DFT results

Q: What does DFT-r2SCAN give for Cs7Au5O2 in Immm?
A: The rms displacement at 298 K (Cs, a) is 0.189 Å, the rms displacement at 298 K (Cs, b) is 0.178 Å, the rms displacement at 298 K (Cs, c) is 0.193 Å, the rms displacement at 298 K (Au, a) is 0.239 Å, the rms displacement at 298 K (Au, b) is 0.184 Å and the rms displacement at 298 K (Au, c) is 0.211 Å.

Q: What does DFT-r2SCAN give for MgAl(HPO4)(PO4)·2H2O in P21?
A: The rms displacement at 298 K (Mg, a) is 0.090 Å, the rms displacement at 298 K (Mg, b) is 0.088 Å, the rms displacement at 298 K (Mg, c) is 0.087 Å, the rms displacement at 298 K (Al, a) is 0.082 Å, the rms displacement at 298 K (Al, b) is 0.083 Å and the rms displacement at 298 K (Al, c) is 0.080 Å.

Q: What does DFT-r2SCAN give for ZnPdScO4 in C2/c?
A: The rms displacement at 298 K (Zn, a) is 0.077 Å, the rms displacement at 298 K (Zn, b) is 0.079 Å, the rms displacement at 298 K (Zn, c) is 0.075 Å, the rms displacement at 298 K (Pd, a) is 0.060 Å, the rms displacement at 298 K (Pd, b) is 0.061 Å and the rms displacement at 298 K (Pd, c) is 0.061 Å.

Task: estimate the DFT-r2SCAN result for Ti<sub>2</sub>GeSi<sub>3</sub> in Pmmn, #59.
Answer: rms displacement at 298 K (Si, a) 0.067 Å, rms displacement at 298 K (Si, b) 0.065 Å and rms displacement at 298 K (Si, c) 0.077 Å

Task: estimate the DFT-r2SCAN result for ScUS<sub>3</sub> in Cmcm, #63.
Answer: rms displacement at 298 K (S, a) 0.079 Å, rms displacement at 298 K (S, b) 0.084 Å and rms displacement at 298 K (S, c) 0.086 Å

Q: What does r2SCAN+U give for CaMnSnO<sub>4</sub> in Imma, #74?
A: The rms displacement at 298 K (Sn, a) is 0.064 Å, the rms displacement at 298 K (Sn, b) is 0.075 Å, the rms displacement at 298 K (Sn, c) is 0.070 Å, the rms displacement at 298 K (O, a) is 0.085 Å, the rms displacement at 298 K (O, b) is 0.093 Å and the rms displacement at 298 K (O, c) is 0.088 Å.

Q: What does DFT-r2SCAN give for Mn(N<sub>2</sub>H<sub>4</sub>)(SO<sub>4</sub>) in Pccn, #56?
A: The rms displacement at 298 K (O, a) is 0.133 Å, the rms displacement at 298 K (O, b) is 0.122 Å and the rms displacement at 298 K (O, c) is 0.124 Å.

Task: estimate the DFT-r2SCAN result for BeSeO<sub>3</sub>·H<sub>2</sub>O in P2<sub>1</sub>2<sub>1</sub>2<sub>1</sub>, #19.
Answer: rms displacement at 298 K (Be, a) 0.113 Å, rms displacement at 298 K (Be, b) 0.093 Å, rms displacement at 298 K (Be, c) 0.093 Å, rms displacement at 298 K (H, a) 0.171 Å, rms displacement at 298 K (H, b) 0.144 Å and rms displacement at 298 K (H, c) 0.165 Å

Q: What does DFT-r2SCAN give for TiIrSi in Pnma, #62?
A: The rms displacement at 298 K (Ti, a) is 0.067 Å, the rms displacement at 298 K (Ti, b) is 0.085 Å, the rms displacement at 298 K (Ti, c) is 0.067 Å, the rms displacement at 298 K (Ir, a) is 0.060 Å, the rms displacement at 298 K (Ir, b) is 0.056 Å and the rms displacement at 298 K (Ir, c) is 0.059 Å.

Task: estimate the r2SCAN+rVV10 result for Ba₄TeSeS₂ in No. 10.
Answer: rms displacement at 298 K (Se, a) 0.111 Å, rms displacement at 298 K (Se, b) 0.108 Å, rms displacement at 298 K (Se, c) 0.110 Å, rms displacement at 298 K (S, a) 0.110 Å, rms displacement at 298 K (S, b) 0.107 Å and rms displacement at 298 K (S, c) 0.110 Å

Q: What does DFT-r2SCAN give for CrIn₂O₈Te in Cmmm, orthorhombic?
A: The rms displacement at 298 K (Te, a) is 0.049 Å, the rms displacement at 298 K (Te, b) is 0.058 Å, the rms displacement at 298 K (Te, c) is 0.048 Å, the rms displacement at 298 K (O, a) is 0.076 Å, the rms displacement at 298 K (O, b) is 0.090 Å and the rms displacement at 298 K (O, c) is 0.067 Å.

Task: estimate the DFT-r2SCAN result for La<sub>6</sub>Cu<sub>6</sub>O<sub>17</sub> in P312, #149.
Answer: rms displacement at 298 K (La, c) 0.085 Å, rms displacement at 298 K (La, perpendicular to c) 0.069 Å, rms displacement at 298 K (Cu, c) 0.067 Å, rms displacement at 298 K (Cu, perpendicular to c) 0.073 Å, rms displacement at 298 K (O, c) 0.093 Å and rms displacement at 298 K (O, perpendicular to c) 0.103 Å